* diffusion of boron along the Σ3 (111)[1-10] symmetrical tilt grain boundary in face-centered cubic copper: RPBE (remark: the same calculation in r2SCAN missed its lab check) segregation energy from the energetically most favorable site in bulk copper (negative if exothermic) 0.01 eV
* Sn diffusion along the coincidence interface of Cu(111) with Ta-terminated trigonal Ta2N(0001), matched at 13:9 surface cells, rotated by 13.9°, Ta2N strained by -1.2% and -1.2%: GGA-PBEsol (remark: the same calculation in r2SCAN missed its lab check; an idealized interface) segregation energy from the energetically most favorable site in bulk copper (negative if exothermic) -0.34 eV